DFT results

Compound  Method  Remark  Result
non-crystalline Zr0.93Si0.07O2  r2SCAN+rVV10  a learned potential made the glass  density 5.318 g/cm³; Young's modulus 137 GPa; mean coordination of the cations 6.36; mean bond length 2.107 Å; formation energy -3.61 eV/atom
non-crystalline Sn0.44In0.36W0.2O2.02  r²SCAN  a learned potential made the glass  static dielectric constant 13.8
amorphous C76H24 at 1.823 g/cm³  r2SCAN+rVV10  a learned potential made the glass  Young's modulus 154 GPa; mean coordination 3.14; mean bond length 1.438 Å; formation energy 0.314 eV/atom; pressure -0.15 GPa
non-crystalline In0.86Si0.09Zn0.05O1.52  r2SCAN with HSE06's shift  a learned potential made the glass  refractive index at 633 nm 2.075
non-crystalline B0.58Na0.3Ba0.12O1.14  r2SCAN+rVV10  a learned potential made the glass  mean bond length 2.073 Å; formation energy -2.56 eV/atom
non-crystalline Ge0.13Sb0.08Se0.59S0.2  r²SCAN  a learned potential made the glass  static dielectric constant 8.22
non-crystalline silicon lanthanum aluminum oxynitride (La/(Si+La+Al) = 0.1, Al/(Si+La+Al) = 0.07, N/(N+O) = 0.62)  r2SCAN with HSE06's shift  a learned potential made the glass  refractive index at 633 nm 1.911
non-crystalline Si0.27Te0.37Se0.26S0.1  r2SCAN with HSE06's shift  a learned potential made the glass  refractive index at 1550 nm 2.499
amorphous Si54B35Ti11 oxide  r2SCAN with HSE06's shift  a learned potential made the glass  computed Tauc gap 4.82 eV; refractive index at 633 nm 1.563
non-crystalline Ta0.67Nb0.17La0.16O2.34  r2SCAN+rVV10  a learned potential made the glass  density 6.927 g/cm³; Young's modulus 83.6 GPa; mean coordination of the cations 5.98; mean bond length 2.076 Å; formation energy -3.13 eV/atom
non-crystalline Zr0.67B0.17N0.16  r²SCAN  a learned potential made the glass  density 6.281 g/cm³; mean coordination 11.0; mean bond length 2.900 Å; formation energy -0.643 eV/atom
non-crystalline Ge0.34Te0.53Se0.13  r²SCAN  a learned potential made the glass  static dielectric constant 23.8
non-crystalline Sn0.44Al0.35In0.21O1.72  r2SCAN+rVV10  a learned potential made the glass  density 5.606 g/cm³; Young's modulus 130 GPa; mean coordination of the cations 5.39; mean bond length 2.013 Å; formation energy -2.22 eV/atom
non-crystalline hafnium yttrium aluminum silicon oxynitride (Y/(Hf+Y+Al+Si) = 0.13, Al/(Hf+Y+Al+Si) = 0.09, Si/(Hf+Y+Al+Si) = 0.05, N/(N+O) = 0.06)  r2SCAN with HSE06's shift  a learned potential made the glass  computed Tauc gap 4.75 eV; refractive index at 633 nm 2.056
amorphous Zn41Sn26Al25Ga8 oxide  r²SCAN  a learned potential made the glass  static dielectric constant 12.4
non-crystalline In0.6Al0.24Ge0.16O1.58  r2SCAN with HSE06's shift  a learned potential made the glass  refractive index at 633 nm 1.954
a-SiO2–Al2O3–La2O3 (90.1 mol% SiO2, 5.5 mol% Al2O3, 4.4 mol% La2O3)  r2SCAN with HSE06's shift  a learned potential made the glass  refractive index at 633 nm 1.536
non-crystalline La0.6Ga0.4O1.5  r²SCAN  a learned potential made the glass  static dielectric constant 20.7
non-crystalline Sb0.39Se0.17S0.44  r²SCAN  a learned potential made the glass  static dielectric constant 20.9
amorphous Al56La44 oxide  r2SCAN with HSE06's shift  a learned potential made the glass  computed Tauc gap 5.71 eV; refractive index at 633 nm 1.859
amorphous Hf55Zr31Al14 oxynitride with 28% N  r²SCAN  a learned potential made the glass  static dielectric constant 22.8
non-crystalline Al0.74Sr0.15Zr0.11O1.48  r2SCAN+rVV10  a learned potential made the glass  density 3.584 g/cm³; Young's modulus 115 GPa; mean coordination of the cations 4.97; mean bond length 2.011 Å; formation energy -3.29 eV/atom
non-crystalline Zn0.75Sn0.13Ga0.12O1.19  r²SCAN  a learned potential made the glass  static dielectric constant 12.8
amorphous Sb25Se56Te19  r2SCAN+rVV10  a learned potential made the glass  density 5.260 g/cm³; Young's modulus 20.0 GPa; mean bond length 2.643 Å; formation energy -0.0744 eV/atom